Calculations on As substituting for Se in RbSe$_2$Y (space group R$\bar{3}$m, no. 166) with r2SCAN+rVV10, against HSE06's band edges yield an acceptor ionisation energy (E$_A$ − E$_V$) of 1.17 eV.